Calculated properties

| crystal | space group | method | E_form [eV per atom] |
|---|---|---|---|
| MgNi4Sb2 | No. 140 | r²SCAN | -0.20 |
| TcBe4Si | No. 216 | r²SCAN | -0.24 |